Within DFT (r2SCAN), Bi3TeO7 in C222_1, #20 is found to have an electrons per atom (filled shells, Te 5p) of 1.4, a band centre from the Fermi level (filled shells, Te 5p) of -7.07 eV, an electrons per atom (filled shells, O 2p) of 4.9 and a band centre from the Fermi level (filled shells, O 2p) of -4.19 eV.

Ni5Pt6As in Immm was studied in DFT (r2SCAN), where its electrons per atom (filled shells, As 4p) equals 3.4 and its band centre from the Fermi level (filled shells, As 4p) equals -5.75 eV.

Within r²SCAN+rVV10, C11H13CuN5O4 in P-1, #2 is found to have an electrons per atom (filled shells, N 2p) of 3.6, a band centre from the valence band top (filled shells, N 2p) of -4.64 eV, an electrons per atom (filled shells, H 1s) of 0.6 and a band centre from the valence band top (filled shells, H 1s) of -5.88 eV.

Within r²SCAN+U, Sr6MnIn(BO3)6 in P-1 is found to have an electrons per atom (filled shells, Mn 3d) of 4.9, a band centre from the valence band top (filled shells, Mn 3d) of -3.87 eV, an electrons per atom (filled shells, In 5s) of 0.5, a band centre from the valence band top (filled shells, In 5s) of -6.31 eV, an electrons per atom (filled shells, In 5p) of 0.7 and a band centre from the valence band top (filled shells, In 5p) of -4.88 eV.